At the r2SCAN+rVV10 level, C₁₁H₁₆NO₅P [#4] shows a G of 7.5 GPa, a Young's modulus of 19.6 GPa, a Poisson coefficient of 0.30, a mass per unit volume of 1.46 g/cm^3, a bulk modulus B of 14.2 GPa and an elastic anisotropy index Aᵁ of 2.3.